Computed values

1. Cu(100) under 3% of biaxial compression: r2SCAN+rVV10 d-band center position of Cu in the first atomic layer, with E$_F$ as zero -2.59 eV
2. molybdenum (110) surface with a quarter of its top-layer atoms replaced by copper: r2SCAN+rVV10 (remark: the added element's arrangement is assumed) d-band center position of Cu in the first atomic layer, with E$_F$ as zero -2.76 eV, d-band center position of Mo in the first atomic layer, with E$_F$ as zero -0.18 eV